Task: estimate the DFT-HSE06 result for LaIr2Sn2 (I4/mmm).
Answer: bulk elastic modulus 126 GPa

Task: estimate the DFT-PBEsol result for SrMnAs (P4/nmm) (at 4.5 GPa).
Answer: bulk elastic modulus 46 GPa